DFT results

| compound | symmetry | method | mean linear thermal expansion from 300 to 1000 K by PBEsol [10⁻⁶/K] | mean linear thermal expansion at 300 K by PBEsol [10⁻⁶/K] | mean Grüneisen parameter at 300 K by PBEsol | thermal pressure coefficient at 300 K by PBEsol [MPa/K] |
|---|---|---|---|---|---|---|
| Fe4ZnB4 | P-4m2 | PBEsol, quasi-harmonic to first order | 10.3 | 8.8 | 1.51 | 5.57 |